First-principles data

When YZr₂Ga₄ (#139) is calculated with r²SCAN, the position of the reflectivity dip is 400 nm and the R_min at the reflectivity dip is 43 %. When Sc₂HfN₃ (#164) is calculated with r²SCAN, the position of the reflectivity dip is 550 nm and the R_min at the reflectivity dip is 1 %. When Ti₂NbIr₅ (#55) is calculated with r²SCAN, the position of the reflectivity dip is 520 nm and the R_min at the reflectivity dip is 57 %. When NiIn₂ (#225) is calculated with r²SCAN, the position of the reflectivity dip is 590 nm and the R_min at the reflectivity dip is 45 %. When YPt2B (P6222) is calculated with r²SCAN, the position of the reflectivity dip is 390 nm and the R_min at the reflectivity dip is 40 %. We ran r²SCAN on Ca4AgAuN (Cmcm) and found that its position of the reflectivity dip is 440 nm and its R_min at the reflectivity dip is 21 %. When Cu₃InSe₄ (#121) is calculated with r²SCAN, the position of the reflectivity dip is 630 nm and the R_min at the reflectivity dip is 3 %. When Dy2InGe2 (P4/mbm) is calculated with r²SCAN, the position of the reflectivity dip is 530 nm and the R_min at the reflectivity dip is 50 %.